Simulation summary

Within r2SCAN, BaCaRhIn2 [P4/mmm] is found to have a L* value of 74, a redness (a*) of 0.00, a b* coordinate in CIELAB colour space of 2 and a CIELAB chroma C* of 2.
Within r2SCAN, NbInSb [Fddd] is found to have a L* value of 77, a redness (a*) of 2, a b* coordinate in CIELAB colour space of -1 and a CIELAB chroma C* of 2.
La6Sb3As2P [No. 12] was studied in r²SCAN+rVV10, where its L* value equals 64, its redness (a*) equals 2, its b* coordinate in CIELAB colour space equals -6 and its CIELAB chroma C* equals 6.
the Ba-Zn-Al compound BaZn11Al [No. 12] was studied in r2SCAN, where its L* value equals 90, its redness (a*) equals -1, its b* coordinate in CIELAB colour space equals -1 and its CIELAB chroma C* equals 1.